{"compound": "gas-phase reaction Al(CH3)3 + Si(O)(OSiH3)2 → Al(OSi(CH3)(OSiH3)2)(CH3)2", "system": "second reactant: a molecular model of a silanone, which is an Si=O; surface modeled: silica", "method": "ωB97X-D3(BJ)", "remark": "the new group bends back onto the metal, which a surface may not allow", "d(Al–C) of the broken bond in the product [Å]": 4.33, "Mayer bond order of the broken Al-C bond in the product": 0.00, "r_Al–O (new bond, product geometry) [Å]": 1.73, "Mayer bond index for the Al-O bond formed in the product": 1.01, "r_Si–C (new bond, product geometry) [Å]": 1.84, "Mayer bond index for the Si-C bond formed in the product": 1.22}